DFT results

SmMnO3 (samarium manganite) [#62] by r2SCAN+U => mean phonon frequency (Sm) 137 cm-1, mean phonon frequency (Mn) 287 cm-1, mean phonon frequency (O) 407 cm-1